Within HSE, Tl4Nb2S11 in P-1 is found to have a formation energy of -0.63 eV/atom.

double perovskite barium magnesium tungstate in Fm-3m was studied in HSE06+D3, where its formation energy equals -2.91 eV/atom.

Within r2SCAN+D3, LaIr3 in R-3m is found to have a formation energy of -0.57 eV/atom.

rhombohedral bismuth iron oxide was studied in rVV10, where its formation energy equals -1.40 eV/atom.